First-principles data

Compound & Theory & Result \\
\hline
InSe (0001) (P-6m2) covered by fcc Al (110) & r²SCAN+rVV10 & shortest distance across 2.85 Å; interface dipole -0.08 eV \\
cubic InAs (110) covered by hexagonal Ti2AlC (0001) & r²SCAN+rVV10 & shortest distance across 2.46 Å; interface dipole 0.58 eV \\
hexagonal InN (10-10) covered by rhombohedral Pt3Te4 (0001) & r²SCAN+rVV10 & shortest distance across 2.23 Å; interface dipole 0.17 eV \\
trigonal SiO2 (10-10) covered by B2 YAg (110) & r²SCAN+rVV10 & shortest distance across 2.04 Å \\
γ-Li3PO4 (100) covered by body-centered tetragonal In (110) & r²SCAN+rVV10 & shortest distance across 2.57 Å; interface dipole 0.78 eV \\
tetragonal CuGaSe2 (110) covered by cubic BaNbO3 (110) & r²SCAN+rVV10 & shortest distance across 1.88 Å; interface dipole -0.78 eV \\
trigonal CaMg2N2 (10-11) covered by L12 Ni3Si (100) & r²SCAN+rVV10 & shortest distance across 1.86 Å; interface dipole 2.81 eV \\
cubic InAs (100) covered by tetragonal RbN3 (001) & r²SCAN+rVV10 & shortest distance across 2.31 Å; interface dipole -0.62 eV \\